| Formula | Space group | Case | Method | Remark | Result |
|---|---|---|---|---|---|
| Zr2PdAl3 | No. 166 | ε_[1-100] = -1.5%, uniaxial | r²SCAN | without LO-TO splitting | top zone-centre optical mode 466 cm⁻¹ |
| PbSnSeS | No. 25 | biaxially strained by +3% in the (100) plane | SevenNet-l3i5 (machine-learned potential) | - | elastic strain energy 10.50 meV per atom; mean in-plane stress σ_∥ (positive = tensile) 1.919 GPa |